Simulation summary

HSE06 predicts that Sm4MnFe3O12 (space group P21/c) has a theoretical density of 7.26 g/cm^3.
r2SCAN+U+rVV10 gives Cs2FeCl6 (space group Fm-3m) a theoretical density of 3.49 g/cm^3, an energy above the lowest-energy combination of other phases of 66 meV/atom and a density of states at the Fermi energy of 0.54 per eV per atom.
r2SCAN+rVV10 gives rhombohedral ordered Sn0.5Ge0.5Te (space group R3m, no. 160) a theoretical density of 6.27 g/cm^3, an energy above the lowest-energy combination of other phases of 23 meV/atom and a cohesive energy per atom of 3.28 eV per atom.
rev-vdW-DF2 predicts that monoclinic NaSbS2 (space group Cc, no. 9) has a theoretical density of 3.56 g/cm^3 and an energy above the lowest-energy combination of other phases of 23 meV/atom. In the lab, NaSbS2 (β, NaCl type, high-temperature modification, Fm-3m) shows a density of 3.6 g/cm³ (X-ray density).
LDA gives trigonal KNi3P2 (space group P-3m1, no. 164) a theoretical density of 5.09 g/cm^3 and a density of states at the Fermi energy of 0.32 per eV per atom.
r²SCAN predicts that K4FeTe3O12 (space group R3m) has a theoretical density of 4.58 g/cm^3, an energy above the lowest-energy combination of other phases of 74 meV/atom and a cohesive energy per atom of 3.87 eV per atom.
r2SCAN+rVV10 predicts that orthorhombic MnCrTeSeI (space group Pnma, no. 62) has a theoretical density of 5.72 g/cm^3 and a cohesive energy per atom of 3.45 eV per atom.
r²SCAN gives cubic ordered SrHf0.5Zr0.5O3 (space group Fm-3m, no. 225) a theoretical density of 6.36 g/cm^3, an energy above the lowest-energy combination of other phases of 44 meV/atom and a cohesive energy per atom of 6.85 eV per atom.
r²SCAN gives NaSr3Zn5 (space group Fdd2) a theoretical density of 4.13 g/cm^3, a cohesive energy per atom of 1.68 eV per atom and a density of states at the Fermi energy of 0.703 per eV per atom.
PBE gives tetragonal Ti5MnFe4Pt2 (space group P4/mmm, no. 123) a theoretical density of 9.16 g/cm^3, an energy above the lowest-energy combination of other phases of 39 meV/atom, a cohesive energy per atom of 5.58 eV per atom and a density of states at the Fermi energy of 0.45 per eV per atom.
r2SCAN+rVV10 predicts that orthorhombic CsLuMnSe3 (space group Cmcm, no. 63) has a theoretical density of 5.68 g/cm^3, an energy above the lowest-energy combination of other phases of -3 meV/atom and a cohesive energy per atom of 4.48 eV per atom.
r²SCAN gives tetragonal Co2RuPd2 (space group I4/mmm, no. 139) a theoretical density of 10.85 g/cm^3, a cohesive energy per atom of 4.68 eV per atom and a density of states at the Fermi energy of 0.824 per eV per atom.
r2SCAN+rVV10 predicts that cubic LiTiPdGa (space group F-43m, no. 216) has a theoretical density of 6.85 g/cm^3, an energy above the lowest-energy combination of other phases of -45 meV/atom and a cohesive energy per atom of 4.10 eV per atom.
PBE predicts that LiSbF6 (space group P312) has a theoretical density of 3.77 g/cm^3, an energy above the lowest-energy combination of other phases of 22 meV/atom and a cohesive energy per atom of 3.89 eV per atom.
r²SCAN gives rock-salt CsF (space group Fm-3m) a theoretical density of 4.64 g/cm^3, an energy above the lowest-energy combination of other phases of -352 meV/atom and a cohesive energy per atom of 3.64 eV per atom. Measurements on it find a density of 4.64 g/cm³ (single crystal) and a cohesive energy of 3.6 eV per atom (from formation heats).
r2SCAN+rVV10 predicts that tetragonal ordered TlNiBr0.5Cl2.5 (space group P4/mmm, no. 123) has a theoretical density of 5.78 g/cm^3, an energy above the lowest-energy combination of other phases of 44 meV/atom and a cohesive energy per atom of 3.33 eV per atom.
r²SCAN gives orthorhombic GdTiMoN4 (space group Cmc2_1, no. 36) a theoretical density of 7.51 g/cm^3, an energy above the lowest-energy combination of other phases of 51 meV/atom, a cohesive energy per atom of 6.06 eV per atom and a density of states at the Fermi energy of 0.13 per eV per atom.
r2SCAN+rVV10 gives zincblende MgS a theoretical density of 2.09 g/cm^3, an energy above the lowest-energy combination of other phases of 56 meV/atom and a cohesive energy per atom of 4.08 eV per atom. Experiment gives MgS (Fm-3m) a cohesive energy of 185 kcal/mol (six-coordinate structure). Experiment gives MgS (cubic, Fm-3m) a density of 2.68 g/cm³ (theoretical density).
r2SCAN+rVV10 gives Cs2NiAs2 (space group Cmcm) a theoretical density of 5.05 g/cm^3, an energy above the lowest-energy combination of other phases of -36 meV/atom and a cohesive energy per atom of 3.08 eV per atom.
r²SCAN predicts that cubic CaSiF6 (space group Fm-3m, no. 225) has a theoretical density of 2.49 g/cm^3, an energy above the lowest-energy combination of other phases of 5 meV/atom and a cohesive energy per atom of 5.24 eV per atom. In experiments on CaSiF6 (phase not stated), the density is 2.66 g/cm³ (291 K).
r²SCAN predicts that orthorhombic MgCuP (space group Pnma, no. 62) has a theoretical density of 4.48 g/cm^3, an energy above the lowest-energy combination of other phases of -15 meV/atom and a cohesive energy per atom of 3.51 eV per atom.
r²SCAN predicts that Li4Mn3GeP2 (space group P4mm) has a theoretical density of 3.48 g/cm^3, an energy above the lowest-energy combination of other phases of 7 meV/atom and a cohesive energy per atom of 3.26 eV per atom.
r²SCAN gives pyrite-type RhO2 a theoretical density of 7.89 g/cm^3, an energy above the lowest-energy combination of other phases of 56 meV/atom, a cohesive energy per atom of 4.61 eV per atom and a density of states at the Fermi energy of 0.33 per eV per atom. Experimentally, RhO2 (P42/mnm) has a density of 7.2 g/cm³.
r2SCAN+rVV10 gives LaPtIn (space group P-62m) a theoretical density of 10.50 g/cm^3, an energy above the lowest-energy combination of other phases of -64 meV/atom, a cohesive energy per atom of 5.43 eV per atom and a density of states at the Fermi energy of 0.77 per eV per atom.